Calculated properties

## β-Si3N4(0001) with NH2 and NH coverages of 6.0 and 6.0 nm⁻², band of the N-H stretch of hydrogen-bonded NH2 bonded to two Si (the higher in wavenumber of 2 such; one mode per cell) at the reacting site before the step N-MoCl4* + NH3 → N-MoCl3(NH2)* + HCl (earlier: MoCl5 binds at N-H and loses Cl as HCl; one surface proton had also moved), simulation cell of 1.5 nm²
r²SCAN+rVV10 results
remark: such values missed their lab check in r2SCAN+rVV10; rough for a hydrogen-bonded group
0→1 transition wavenumber (Morse oscillator estimate): 2994 1/cm

## SiO2 (amorphous, surface OH: 4.1 nm⁻²), band of the O-H stretch of hydrogen-bonded OH bonded to Si (the highest in wavenumber of 3 such; one mode per cell) at the reacting site before the step O-H* + O-SiMe2(NMe2)* → (O)2SiMe2* + HNMe2 (earlier: SiMe2(NMe2)2 binds at O-H and loses NMe2 as HNMe2), simulation cell of 1.5 nm²
r²SCAN+rVV10 results
remark: such values missed their lab check in r2SCAN+rVV10; one small patch, and a learned potential made the glass; rough for a hydrogen-bonded group
0→1 transition wavenumber (Morse oscillator estimate): 3467 1/cm